Calculated properties

With PBEsol+DMFT, we obtain for Fe₂MnCo₅Al₄ (space group I4/mmm, tetragonal) a largest lasting moment of a d shell in the paramagnet of 2.554 μB and a largest instantaneous moment of a d shell of 2.769 μB.
Calculations on ScVO₄ (space group Cmcm, orthorhombic) with PBEsol+DMFT yield a largest lasting moment of a d shell in the paramagnet of 0.062 μB and a largest instantaneous moment of a d shell of 1.472 μB.